DFT results

## Au_5 cluster on α-cristobalite SiO2(101) with 4.9 single silanols per nm², most stable configuration found, no reaction with the surface
PBEsol results
remark: the same calculation in r2SCAN+rVV10 missed its lab check; may include a change of the surface itself
detachment energy of one atom to an isolated adatom: 1.79 eV